DFT results

Crystal	System	Functional	Remark	Result
hydroxylated rutile SnO2(110) with 4.7 terminal OH and 4.7 bridging OH per nm²	reaction O-H* + O-SnMe(NMe2)2* → (O)2SnMe(NMe2)* + HNMe2 (later ligand exchange; following O-H* + SnMe(NMe2)3 → O-SnMe(NMe2)2* + HNMe2; the grafted Sn is bonded to one O and one OH of the surface), 1.29 nm² surface cell	r2SCAN+rVV10	sensitive to the slab's thickness	zero-point correction to the activation barrier 0.00 eV
otherwise clean GaAs(001)-β2(2×4)	reaction C2H5* + H* → C2H6(g) (recombinative desorption) at a threefold atom at the trench's edge and the dimer atom that it bears (Ga-C2H5 and As-H), 2.55 nm² cell	r2SCAN+rVV10	the surface rearranged as it relaxed	zero-point correction to the activation barrier -0.08 eV; zero-point energy correction to the reaction energy to the separated products 0.06 eV
otherwise clean Ge(001)-2×1	reaction NH2* → NH* + H* (decomposition of an adsorbed fragment; the group's H moves to a surface Ge atom that is three or more bonds from its site, and its N atom bonds to a surface Ge atom that is bonded to its site) at the two atoms of one dimer (Ge-NH2 and Ge-H), 2.56 nm² cell	r2SCAN+rVV10	-	zero-point correction to the activation barrier -0.15 eV; zero-point correction to ΔE_rxn -0.10 eV
β-Si3N4(0001) terminated with 6.0 NH2 and 6.0 NH groups per nm²	reaction N-H* + VOCl3 → N-VOCl2* + HCl (first ligand exchange), 1.50 nm² surface cell	r2SCAN+rVV10	-	ΔZPE‡ (transition state minus adsorbed state) -0.14 eV; ZPE correction to the transition state energy, referenced to the separated reactants -0.07 eV; ZPE shift of the initial-state adsorption energy (before reaction) 0.06 eV; ΔZPE of reaction (separated reactants → separated products) -0.15 eV